First-principles data

r2SCAN run on Pt1 S1 (P42/mmc, no. 131), niobium dopant on a platinum site, 1 out of 16 (remark: doubtful: the moment doesn't fit the electron count, so bands are partly filled on this k-mesh) finished: net μ_spin per cell = 2.259 μ_B, largest on-site spin moment = 1.167 μ_B
PBEsol run on Ge1 La1 Ni2 Sb1(110) surface (P4/nmm, no. 129), slab thickness = 6.4 Å finished: WF = 3.93 eV
PET-OMat-S (machine-learned potential) run on Ge1 Sr2 Te4 (Ama2, no. 40), neutral tellurium vacancy defect (site 2 of 3), 28-atom simulation cell, with respect to the elemental phases finished: defect formation enthalpy ΔH_f = 1.32 eV
r2SCAN run on Nb1 V1 W2 (F-43m, no. 216) finished: DOS near E_F (about ±0.4 eV) = 0.835 states/eV per atom
rev-vdW-DF2 run on O7 P2 Zr1 (Pnnm, no. 58) finished: calculated width of the largest electronic gap close to E_F = 4.245 eV, calculated E_gap (HOMO-LUMO) = 4.245 eV
r2SCAN run on As1 Ga4 N1 P2 (Cm, no. 8), sulfur dopant on a phosphorus site (site 2 of 4), 1 out of 12 finished: lattice parameter a = 6.494 angstrom, b lattice parameter = 3.754 angstrom, c lattice constant = 24.59 angstrom, average bond length at the dopant site (4 nearest neighbors) = 2.418 angstrom, change in average atomic volume = 0.686 %
r2SCAN run on Al2 Pt3 Zr1 (P63/mmc, no. 194), nickel dopant on an aluminum site, 1 out of 12 finished: DOS near E_F (about ±0.4 eV) = 0.378 states/eV per atom
PBEsol run on UPdIn (P-62m) finished: formation energy = -0.13 eV per atom
r2SCAN+rVV10 run on Sr3Ca4 (I4/mmm), (101) surface, 9.0 Å film finished: surface energy σ = 0.52 J m-2
HISS run on alpha-BaCu2Se2(001) surface, slab thickness = 10.6 Å (remark: doubtful: it includes the strain energy of another functional's geometry) finished: surface energy σ = 0.59 J m-2
GFN1-xTB (tight binding) run on Mo3S3Se2Te (P3m1), Sb substituting for Te, 1 in 4 (remark: doubtful: it relaxed to a cell whose proportions differ from the given one's by over 8%) finished: calculated width of the largest electronic gap close to E_F = 0.344 eV, calculated E_gap (HOMO-LUMO) = 0.000 eV
PBEsol run on TiW2 (Fd-3m) finished: DOS near E_F (about ±0.4 eV) = 0.524 states/eV per atom
TM run on Mg2 O7 Zn5 (C2/m, no. 12), silver dopant on a zinc site (site 1 of 3), 1 out of 15 finished: net μ_spin per cell = 0.999 μ_B, largest on-site spin moment = 0.368 μ_B
SCAN+rVV10 run on ordered InTe0.5Se0.5 (R-3m, no. 166), neutral tellurium vacancy defect, supercell size: 28 atoms finished: DOS near E_F (about ±0.4 eV) = 0.328 states/eV per atom
PBEsol run on O7 Si2 Sn1 Zn1 (C2/c, no. 15), gallium dopant on a zinc site, 1 out of 4 finished: net μ_spin per cell = 0.926 μ_B, largest on-site spin moment = 0.196 μ_B
HSE06 run on Al1 Au1 Cu1 In1 Te4 (C2, no. 5) (remark: doubtful: it includes the strain energy of another functional's geometry) finished: mixing enthalpy with respect to I-4 AuCuIn2Te4 and I-4 AuCuAl2Te4 = 3.445 meV/atom